We ran HSE06 on ScGe3(001) (Cmcm) (9.5 Å thick layer) (remark: doubtful: it includes the strain energy of another functional's geometry) and found that its surface formation energy is 1.12 J m-2. We ran PBEsol on LaCu3P2(100) (C2/m) (19.8 Å thick layer) and found that its surface formation energy is 1.57 J m-2. When Na2ThP2(10-11) (P-3m1) (10.1 Å thick layer) is calculated with r2SCAN, the surface formation energy is 0.56 J m-2. When Fe5Co3PtNi(110) (P4mm) (3.8 Å thick layer) is calculated with HSEsol (remark: doubtful: it includes the strain energy of another functional's geometry), the surface formation energy is 2.54 J m-2. When the (100) surface of ScGeTaO6 (P42nm) (9.3 Å film) is calculated with rVV10 (remark: doubtful: it includes the strain energy of another functional's geometry), the surface formation energy is 1.34 J m-2. When the (11-20) surface of Rb2NaIrCl6 (P-3m1) (10.5 Å film) is calculated with PET-OMAD-S+D3(BJ) (machine-learned potential), the surface formation energy is 0.33 J m-2. We ran LDA on the (010) surface of Hf5Ga (Cmmm) (6.5 Å film) (remark: doubtful: it includes the strain energy of another functional's geometry) and found that its surface formation energy is 2.18 J m-2. We ran HSEsol on the (110) surface of CaAg2In (Fm-3m) (9.8 Å film) (remark: doubtful: it includes the strain energy of another functional's geometry) and found that its surface formation energy is 0.77 J m-2. When AuSnAs(100) (C2) (10.0 Å thick layer) is calculated with r2SCAN, the surface formation energy is 0.51 J m-2. When Au4Al(010) (Cmmm) (14.6 Å thick layer) is calculated with HSE06 (remark: doubtful: it includes the strain energy of another functional's geometry), the surface formation energy is 1.00 J m-2. We ran PBEsol on RbGeF2Cl(010) (P21/m) (12.0 Å thick layer) and found that its surface formation energy is 0.14 J m-2. When the (110) surface of HfPd4Zn5 (P4/mmm) (8.7 Å film) is calculated with MACE-MPA-0 (machine-learned potential), the surface formation energy is 1.25 J m-2. We ran HSE06 on La2NiSb(010) (Pnma) (11.2 Å thick layer) (remark: doubtful: it includes the strain energy of another functional's geometry) and found that its surface formation energy is 1.05 J m-2. We ran HSE06 on CdHfF6(001) (Fm-3m) (12.6 Å thick layer) and found that its surface formation energy is 0.30 J m-2. We ran r2SCAN on the (100) surface of CaPdZn2Ge (Imm2) (6.2 Å film) (remark: doubtful: the cell's symmetry or starting geometry may have kept it from a lower structure) and found that its surface formation energy is 1.04 J m-2. We ran r2SCAN on Ir2In5(001) (C2/c) (3.8 Å thick layer) and found that its surface formation energy is 0.98 J m-2.